{"formula": "bare Ru(0001) plus 15.9 O/nm²", "case": "one impact of a neutral 25 eV Ar atom, normal incidence, b(O) = 0.79 Å and b(Ru) = 0.77 Å, with O 1.2 Å above the top and Ru at it, Ts = 0 K, taken at maximum projectile force", "xc": "DFT-r2SCAN", "remark": "not checked against measurements; one trajectory, not a mean", "potential energy (relative to the slab at rest and the projectile far away) [eV]": 17.47}
{"formula": "NH2NH adsorbed on Mo(321) precovered with 2.4 (Cp) per nm²", "case": "1.67 nm² cell", "xc": "RPBE//rev-vdW-DF2", "remark": "the same calculation in rev-vdW-DF2 missed its lab check on clean surfaces; the layer has a lower arrangement that the search missed", "formation energy (against NH3(g) and H2(g)) [eV]": 1.32}
{"formula": "gaseous CH2Br", "case": "name: bromomethyl radical", "xc": "G0W0@ωB97X-D3(BJ)//ωB97X-D3(BJ)", "remark": "not checked against measurements", "binding energy of occupied level 7 (counted from the highest, with levels of like energy grouped) [eV]": 16.0, "binding energy of occupied level 8 (counted from the highest, with levels of like energy grouped) [eV]": 16.3, "binding energy of occupied level 9 (counted from the highest, with levels of like energy grouped) [eV]": 20.8, "binding energy of occupied level 10 (counted from the highest, with levels of like energy grouped) [eV]": 21.7, "binding energy of occupied level 11 (counted from the highest, with levels of like energy grouped) [eV]": 25.9}
{"formula": "the gas-phase oxidative addition Pt(CH3)2 + SiHCl3 → PtH(SiCl3)(CH3)2", "xc": "transition-state theory with Eckart tunneling on PBE0-D3(BJ)//ωB97X-D3(BJ)", "remark": "the same calculation in ωB97M-V missed its lab check on rates; in ωB97M-V at 300 °C it's limited by collisions, so only an upper bound; overstated, as the saddle lies below the reactants; may be far slower at low pressure", "log10 of the rate constant in cm³ molecule⁻¹ s⁻¹ (100 °C, high-pressure limit)": -9.6, "log10 of the rate constant in cm³ molecule⁻¹ s⁻¹ (200 °C, high-pressure limit)": -9.6, "log10 of the rate constant in cm³ molecule⁻¹ s⁻¹ (300 °C, high-pressure limit)": -9.5, "log10 of the rate constant in cm³ molecule⁻¹ s⁻¹ (400 °C, high-pressure limit)": -9.5}
{"formula": "polar orthorhombic (Pca21) Hf0.5Zr0.5O2 with Ge on 3.12% of the cation sites and Ce on 3.12% of the cation sites", "case": "stress-free, one quasi-random Hf15Zr15GeCeO64 cell", "xc": "r2SCAN+rVV10", "remark": "not checked against measurements", "Hill bulk modulus [GPa]": 211, "Hill shear modulus [GPa]": 107}
{"formula": "Aurivillius-phase SrBi2Ta2O9", "sg": "Cmc21", "case": "interstitial Li", "xc": "DD-RSH-CAM", "remark": "a lower state may be missing; this method missed its lab check", "highest stable charge [e]": 1, "lowest stable charge [e]": 0.00}
{"formula": "N(CH3)3 adsorbed on Al/Ru-terminated RuAl(110)", "xc": "optB88-vdW//rev-vdW-DF2", "remark": "the same calculation in rev-vdW-DF2 missed its lab check", "adsorption energy (negative if bound) [eV]": -1.16, "formation energy (against CH4(g), NH3(g) and H2(g)) [eV]": 1.45}
{"formula": "reaction Cu(Me-amd)* → Cu(CH3NC(CH3)NCH2)* + H* on Al-terminated θ-CuAl2(001) precovered with 21.9 Cu per nm²", "case": "1.46 nm² cell, Me-amd: N,N'-dimethylacetamidinate", "xc": "harmonic transition-state theory on r2SCAN+rVV10//rev-vdW-DF2", "remark": "the same calculation in rev-vdW-DF2 missed its lab check on clean surfaces' barriers; the layer has a lower arrangement that the search missed; the surface itself rearranges; counts from the reactant's rearranged layer; the top may be too high, as its layer is in a higher form than the reactant's; the layer is metastable; may be too fast, as any rise to the separated fragments isn't counted", "log10 of the reaction probability per collision from the gas (300 °C)": 0.0}
{"formula": "zb-Al0.75Sc0.25N supercell whose cation sublattice is 2.08% beryllium and whose anion sublattice is 2.08% oxygen", "case": "fully relaxed, single Al35Sc12BeN47O SQS", "xc": "DFT-r2SCAN", "remark": "not checked against measurements", "lattice constant a [Å]": 4.490}
{"formula": "α-quartz SiO2(10-10) with 7.6 vicinal silanols per nm², after replacing 5.3 OH per nm² by Cl", "case": "simulation cell with a 1.31 nm² cross-section parallel to the surface", "xc": "r2SCAN+rVV10", "number of broken back bonds in the cell": 0}
{"formula": "WO3 with an amorphous structure", "case": "reaction W-O + H2S → W-SH + H-O of one molecule with one W-O bond, lowest value found among bonds of this type", "xc": "rev-vdW-DF2 on r2SCAN+rVV10 geometries", "remark": "the same calculation in r2SCAN+rVV10 missed its lab check on reaction energies; a learned potential made the glass; its cells are open ones, with large voids; the search is unsure in glasses with a metal; the attacked bond doesn't fully break", "reaction energy (from the free gas and the empty glass, negative if favourable) [eV]": -0.93}
{"formula": "NiSi", "sg": "Pnma, #62", "case": "random substitution of silicon by antimony, 6% of Si sites, equivalent to 3.1 per 100 total lattice sites, no thermal vibrations, isotropic average", "xc": "PBEsol + Kubo-Greenwood", "remark": "over 15% unsure, as the sampled cells differ; the extrapolation to zero broadening is over 20% unsure", "residual resistivity [μΩ cm]": 7.5, "residual resistivity per defect concentration [μΩ cm per % of sites]": 2.4}
{"formula": "a free-standing (100) film of 6 cation layers cut from polar orthorhombic (Pca21) ZrO2", "case": "polar axis c, 1×2 cell, bare, doped with 1 Al for Zr and 1 F for O per 51 Å² cell, dopants in the second cation layer", "xc": "LDA on r2SCAN+rVV10 geometries", "remark": "the same calculation in r2SCAN+rVV10 missed its lab check; the doped film is only metastable with the dopants in the middle", "segregation energy from the film's middle (negative if favorable) [eV per Al]": -0.826}
{"formula": "BN", "sg": "F-43m", "case": "Mg on B's site next to Si on B's site, in its lowest form at each charge", "xc": "DFT-r2SCAN", "remark": "one charge would lose its carrier to a band; not checked against measurements", "transition level above valence band (+1/0) [eV]": -0.19, "pressure coefficient of the transition level's height above the valence band (+1/0) [meV/GPa]": 0, "pressure coefficient of the transition level's depth below the conduction band (+1/0) [meV/GPa]": 3}
{"formula": "the aqueous cleavage of the Ti-O bond of TiF3-OSi(OH)3 (a cluster model of a silicate of Ti) by HF with H3O⁺", "case": "3 further explicit waters, etchant at 1 mol/L, its parts already together, a path on which the metal first binds the new group", "xc": "ωB97M-V/C-PCM//B3LYP-D4", "remark": "this method missed its lab check; includes the metal's uptake of water; the metal may hold too few waters; forms with a further bridge, which can be much lower, were left out", "Gibbs energy of the reactant complex relative to the separated reactants (25 °C) [kJ/mol]": -24.1, "Gibbs energy of the first transition state relative to the separated reactants (Ti-F forms and H transfer, 25 °C) [kJ/mol]": 7.4, "Gibbs energy of the first intermediate relative to the separated reactants (with the bond whole and a new group other than water on the metal, 25 °C) [kJ/mol]": -32.2, "Gibbs energy of the second transition state relative to the separated reactants (H transfer, 25 °C) [kJ/mol]": -26.1, "Gibbs energy of the second intermediate relative to the separated reactants (with the bond whole and a new group other than water on the metal, 25 °C) [kJ/mol]": -40.2, "Gibbs energy of the third transition state relative to the separated reactants (Ti-O breaks, 25 °C) [kJ/mol]": -1.7}
{"formula": "amorphous indium gallium zinc oxide with an atomic ratio of In:Ga:Zn = 5:1:6", "case": "O atom (bonded to 2 In and 1 Ga; 3.93 Å from the defect) at an O vacancy with one H 2.7 Å away (charge -1; as H on metal; the missing O was bonded to 1 In, 1 Ga and 1 Zn; the metals nearest to the vacant site are Ga at 1.6 Å, Zn at 1.7 Å, In at 2.3 Å, Zn at 3.2 Å and Zn at 3.7 Å)", "xc": "DFT-r2SCAN", "remark": "not checked against measurements; a learned potential made the glass; it may ionize in a larger cell; metals trap two of the electrons, and in HSE06 such forms are almost never as stable as charge +1; without the cell's charged background, about 0.2 eV higher per unit of positive charge; with the core hole its sign may differ", "initial-state O 1s binding-energy shift (relative to its element's mean in the defect-free film) [eV]": 0.06, "initial-state O 1s binding-energy shift (relative to the same atom without the defect) [eV]": -0.19}